DFT results

HSEsol+SOC gives Ba2Au (C2/m) a density of states within about 0.4 eV of the Fermi level of 0.811 states/eV per atom. TASK predicts that SrIn4 (I4/mmm) has a theoretical band gap of 0.00 eV.